- Mo(110), with half a layer of O in threefold hollows (2×1), surface Mo atom (bonded to O and 10 Mo, and to N of the adsorbate; 1.1 Å below the adsorbate-free surface's top heavy atom) beside the adsorbed product of the step NH3 → NH2* + H* (NH3 dissociates at a bond to H), coverage 0.89 per nm²: PBEsol ΔSCF on r2SCAN+rVV10 geometries (remark: the product may have lower forms) core-level Mo 3d5/2 binding energy (from the Fermi level, calibrated to one measured line) 228.10 eV, core-level Mo 3d5/2 binding-energy shift (relative to the substrate's own line) 0.20 eV